HSE06 on r2SCAN+rVV10 geometries run on antipolar Pbca-ZrO2 with 3.12% of the host cations replaced by magnesium and 1.56% of the oxygen sites left vacant to compensate, stress-free, one quasi-random Zr31MgO63 cell (remark: not checked against measurements) finished: calculated energy gap (counting any defect levels) = 5.21 eV
r²SCAN run on amorphous indium gallium zinc oxide with an atomic ratio of In:Ga:Zn = 1:3:2, Zn atom (bonded to 4 O; 3.96 Å from the defect) at an O vacancy holding one H (charge +1; as H on metal; the missing O was bonded to 3 Ga and 1 Zn; nearest metals Ga at 1.8 Å, Ga at 2.2 Å, Ga at 2.3 Å, Zn at 2.3 Å and Ga at 2.9 Å) (remark: such values missed their lab check; a learned potential made the glass) finished: C_Q(⁶⁷Zn) = 23.0 MHz, quadrupolar asymmetry = 0.55
HSE06-D3(BJ)//r2SCAN+rVV10 run on a-Ta2O5 with an OH site density of 4.7 sites/nm², reaction O-[C5H13O2Si]* + Hf(NMe2)4 → O-Hf(NMe2)3* + [C5H13O2Si]NMe2 (Hf(NMe2)4 = tetrakis(dimethylamido)hafnium) at a full inhibitor layer of trimethoxy(propyl)silane (bound by Si(nPr)(OMe)3 + H* → SiC5H13O2* + CH4O; 1.6 per nm²), 1.27 nm² cell (remark: not checked against measurements; one patch of a glass that a learned potential made; other bonds change too; the separated products may be too high; the slab has a lower form) finished: reaction energy including product desorption, relative to the separated reactants = 0.05 eV
ωB97M-V//ωB97X-D3(BJ) run on the gas-phase dissociative electron attachment e⁻ + GaMeCl2 → GaMeCl + Cl⁻ (remark: not checked against measurements) finished: thermochemical onset at 0 K = 0.79 eV
LAK on r2SCAN geometries run on amorphous indium gallium zinc oxide with an atomic ratio of In:Ga:Zn = 3:1:2, Zn atom (bonded to 6 O at 1.98 to 2.34 Å), defect-free, quenched sample 5 (remark: such values missed their lab check; a learned potential made the glass) finished: C_Q(⁶⁷Zn) = 15.1 MHz
a collision-limit estimate on ωB97M(2)//PBE0-D3(BJ) run on gas-phase reaction [Mo(OiPr)4]2 → 2 Mo(OiPr)4 (remark: not checked against measurements; a ground state's spin is unsure) finished: maximum possible log10 k∞ at 200 °C, k∞ in s⁻¹ = 0.7, maximum possible log10 k∞ at 300 °C, k∞ in s⁻¹ = 4.5, maximum possible log10 k∞ at 400 °C, k∞ in s⁻¹ = 7.1
r2SCAN-D4//ωB97X-D3(BJ) run on gas-phase ion-pair process e⁻ + Ga(NCO)3 → Ga(NCO)2⁺ + NCO⁻ + e⁻ (remark: not checked against measurements) finished: thermochemical onset at 0 K = 8.83 eV
r2SCAN ΔSCF run on amorphous Ga2O3 (a-Ga2O3), O atom (neighbours Ga at 1.84 Å (which has 4 O), Ga at 1.90 Å (5 O), Ga at 1.91 Å (5 O)), defect-free, quenched sample 1 (remark: not checked against measurements; a learned potential made the glass) finished: O 1s core-level binding energy shift relative to the O average in the defect-free film = 0.20 eV
r2SCAN+rVV10 run on single Ni atom on freestanding 1H-MoSe2 monolayer with an Se divacancy formed by removing the top and bottom Se atoms of one column (remark: this method missed its lab check) finished: −ΔE_ads at the most stable site, relative to the free atom = 3.89 eV, adsorption energy at the most stable site relative to bulk Ni, negative if more stable than the bulk = 0.95 eV, relative energy of the deepest site (zero: adatom on pristine sheet) = -1.05 eV
rev-vdW-DF2 run on Ti_3/β-Si3N4(0001) (bare surface), lowest form found, including any reaction with the surface (remark: the same calculation in r2SCAN+rVV10 missed its lab check; it reacts with the surface, and a lower structure may well be missing; the surface is metastable, as it has a lower form) finished: binding energy per atom relative to isolated adatoms (positive = bound) = -0.37 eV, ΔE per atom relative to bulk metal = -1.00 eV, average binding energy per atom of the supported cluster, free-atom reference (positive = bound) = 6.38 eV
r2SCAN + Boltzmann transport with a constant mean free path run on cubic AuIn2 (Fm-3m), r2SCAN structure (remark: not checked against measurements) finished: transverse ordinary magnetoresistance Δρ/ρ_0 (three-axis mean, B × mean free path = 100 T·nm) = 1.0 %, transverse ordinary magnetoresistance Δρ/ρ_0 (three-axis mean, B × mean free path = 1000 T·nm) = 31 %, longitudinal orbital MR (three-axis average, field × mean free path = 100 T nm) = 0.63 %, longitudinal orbital MR (three-axis average, field × mean free path = 1000 T nm) = 17 %
ωB97M(2)//PBE0-D3(BJ) run on gas-phase reaction AlH3 + NH3 → AlH2(NH2) + H2 (remark: not checked against measurements; the barrier from the reactants' complex may be much higher) finished: one-step activation enthalpy at 298 K relative to the separated reactants = 7.2 kJ mol⁻¹
LC-ωPBE-D3(BJ)/SMD//B3LYP-D4 run on the aqueous cleavage of the Si-O bond of Si(OH)3-OH by HF, 3 further explicit waters, etchant at 1 mol/L, associative path (remark: this method missed its lab check) finished: relative Gibbs energy of the pre-reactive complex (25 °C, separated reactants as zero) = 17.5 kJ mol⁻¹, G_rel of the 1st TS (forming Si–F bond, 25 °C, zero at separated reactants) = 68.7 kJ mol⁻¹, Gibbs free energy of the first intermediate (adduct) relative to the separated reactants at 25 °C = 36.6 kJ mol⁻¹, G_rel of intermediate 2 (adduct, 25 °C, reference: reactants at infinite separation) = 21.3 kJ mol⁻¹, Gibbs free energy of TS3 (Si-O bond cleavage) relative to the separated reactants at 25 °C = 32.2 kJ mol⁻¹, Gibbs free energy of the product complex relative to the separated reactants at 25 °C = 0.6 kJ mol⁻¹
r2SCAN+rVV10 on rescaled rev-vdW-DF2 geometries run on inward diffusion of F at the Si-terminated tetragonal MoSi2(112) surface, 1.2 F atoms/nm², from its most stable site up to 2.15 Å deep to that 2.15 to 4.3 Å deep (remark: not checked against measurements; a host atom moved far off its site) finished: ZPE-uncorrected overall barrier = 3.06 eV
r2SCAN on r2SCAN+rVV10 geometries run on bare (110)-oriented tungsten surface, Br atom (in Br4Hf; bonded to Hf, and to W of the surface; one of 2 alike) of reacted HfBr4 (split into Br2Hf (on W) and 2 × Br (on W)), coverage 0.88 per nm² (remark: other products may be lower) finished: ground-state partial charge on Br from Bader analysis = -0.61 e, Bader charge on core-ionised Br, counting the hole's positive charge = -0.04 e, adsorbate Bader electron gain in the core-hole state (overstates charge transfer) = 0.69
transition-state theory on r2SCAN+rVV10 run on clean 2×1-reconstructed Si(001) surface with one Ga impurity just beneath the reaction site, reaction SiH2Cl2(g) → SiHCl2* + H* (dissociative adsorption) at the two atoms of one dimer (bare Si and bare Si), 2.36 nm² cell (remark: this method missed its lab check on barriers) finished: log10 of the gas-surface reaction rate in s⁻¹ per free site at a reactant gas pressure of 1 Torr and 400 °C = 2.1, log10 of the gas-surface reaction rate in s⁻¹ per free site at a reactant gas pressure of 1 Torr and 600 °C = 2.0, log10 of the gas-surface reaction rate in s⁻¹ per free site at a reactant gas pressure of 1 Torr and 800 °C = 1.9, log10 of the gas-surface reaction rate in s⁻¹ per free site at a reactant gas pressure of 1 Torr and 1000 °C = 1.9, log10 of the rate coefficient in s⁻¹ for crossing the barrier out of the adsorbed state at 400 °C = 11.0, log10 of the rate coefficient in s⁻¹ for crossing the barrier out of the adsorbed state at 600 °C = 11.2